Simulation summary

compound; symmetry; system; method; result
Li2PtH6; Fm-3m; +3.6% biaxial strain in the (001) plane; DFT (PBEsol); "lowest ω_opt(Γ) (< 0 if imaginary) 136.0 cm⁻¹; average high-frequency dielectric constant 4.283; mean long-wavelength refractive index 2.070; extraordinary minus ordinary refractive index 0.000"
orthorhombic Ge5 Sn1; Imm2; -; r2SCAN meta-GGA; "lowest ω_opt(Γ) (< 0 if imaginary) 66.81 cm⁻¹; average κ_L at 300 K 27.99 W/mK; direction-averaged lattice contribution to the thermal conductivity at 300 K with every element isotopically pure 30.75 W/mK"